| Compound | Space group | Case | Functional | Largest long-lived d-shell local moment in the paramagnetic state [Bohr magnetons] | max. instantaneous d moment [Bohr magnetons] |
|---|---|---|---|---|---|
| Fe3Si | Fm-3m | Mn substituting for Fe (next to 4 Fe and 4 Si), 16.7% Mn | PBEsol+DMFT | 2.202 | 2.511 |